Simulation summary

InGa₂N₃ in Pmn2₁, No. 31, Pb-for-In substitution (Pb_{In}), 1 in 4 / mBJ / calculated widest gap near the Fermi level 0.861 eV / calculated gap between filled and empty levels 0.000 eV